- Cu4MnS4 (I-42m): the RPA on a reaction (on r2SCAN's orbitals, with some energies from r2SCAN) (remark: from its rivals) RPA average voltage vs. Li down to 0.05 V 1.57 V
- klockmannite CuSe: the RPA on a reaction (on r2SCAN's orbitals, with some energies from r2SCAN) (remark: from its rivals) RPA average voltage vs. Li down to 0.05 V 1.59 V